According to DFT-HSE06, a Si atom (bonded to 1 O at 1.66 Å, 1 N at 1.70 Å and 2 Si at 2.35 to 2.37 Å; bonded to the added N; 2.7 Å into the Si from the interface) at a regular Si-Si bond with added NH (charge 0; 1.4 Å into the Si from the interface) in a stack of atomistic model 2 of SiO2 on the (001) surface of silicon (remark: one small model of the interface) has a ground-state IAO charge of Si of 0.98 e.